Task: estimate the RPBE result for a (114) slab of Sr3Ag4Ge4 (Immm) (remark: on (114), next to Ge and Sr).
Answer: activation barrier Ea for O2(ads) dissociation calculated with the RPBE functional 0.14 eV

Task: estimate the RPBE result for a (100) slab of Ba2Pt5Ge3 (Ibam) (remark: on (100), next to Ba and Pt).
Answer: activation barrier Ea for O2(ads) dissociation calculated with the RPBE functional 0.387 eV, dissociative chemisorption energy of O2 with fragments on neighbouring sites at the RPBE level -4.24 eV and RPBE transition-state energy for O2 dissociation -2.04 eV